Crystal; Space group; Method; Result
YAlSi; P-6m2, no. 187; r2SCAN meta-GGA; "shortest Al–Si bond length 2.40 Å; shortest Y–Al bond length 3.13 Å"
Lu(SeO3)F; P21/c; r2SCAN meta-GGA; "shortest Se–O bond length 1.68 Å; shortest Lu–F bond length 2.15 Å"